At the transition-state theory on rev-vdW-DF2//r2SCAN+rVV10 level, the reaction SiH2Cl2(g) → SiHCl2* + H* (dissociative adsorption) at the two atoms of one dimer (bare Ge and bare Ge) on clean Si0.75Ge0.25(001)-(2×1) strained to Si (−1.0%) (2.36 nm² cell) (remark: r2SCAN+rVV10 missed its lab check on barriers; one random arrangement of the alloy) shows a log₁₀ of the first-order rate constant for reaction from the adsorbed state, in s⁻¹, at 800 °C of 9.0 and a log₁₀ of the first-order rate constant for reaction from the adsorbed state, in s⁻¹, at 1000 °C of 9.5.